Computed values

gaseous Ag(NH3), name: amminesilver / ωB97M-V//ωB97X-D3(BJ) / Ag 5s share of the extra electron's orbital in the fragmented anion 98 % / root-mean-square radius of the extra electron's orbital in the fragmented anion 2.4 Å